First-principles data

r2SCAN meta-GGA run on KSmHP3O10 in P-1 finished: conduction-band effective mass = 0.55 mₑ
r2SCAN meta-GGA run on Cm(SO4)(OH) in P21/c finished: total magnetic moment = 0.00 μB per formula unit